1. InGaZnO4 in the amorphous phase, O atom (neighbours Ga at 1.90 Å (which has 6 O), In at 2.03 Å (4 O), In at 2.09 Å (6 O)), defect-free quenched configuration #4, spectral broadening 1 eV, measured ZnO peak used as the energy calibration standard: LAK with a full core hole on r²SCAN geometries (remark: such values missed their lab check; a learned potential made the glass) leading-edge position of the O K-edge XAS at σ_abs = 0.25 Mb 531.54 eV, E_centroid (O K-edge XAS, 528–548 eV) 538.72 eV, energy position of peak 1 of 3 in the O K-edge X-ray absorption near-edge structure 532.8 eV, O K-edge photoabsorption peak location (no. 2 of 3) 535.2 eV, photon energy at the 3rd of 3 O K-edge absorption maxima 539.9 eV